formula	system	theory	remark	piezoelectric constant d33 [pm/V]	piezoelectric constant d31 [pm/V]	piezoelectric constant d15 [pm/V]	piezoelectric constant d33,f of a clamped film (along c) [pm/V]
wurtzite-structure GaN containing 4.17 at.% magnesium and 4.17 at.% zirconium relative to total cations	fully relaxed, single Ga$_{44}$Mg$_{2}$Zr$_{2}$N$_{48}$ SQS, single domain	r²SCAN+rVV10	this method missed its lab check	3.7	-1.8	-3.5	2.68
wurtzite-structure ZnO containing 25 at.% lithium and 25 at.% gallium relative to total cations	fully relaxed, single Zn$_{24}$Li$_{12}$Ga$_{12}$O$_{48}$ SQS, single domain	r²SCAN+rVV10	this method missed its lab check	13.1	-6.2	-13.6	7.44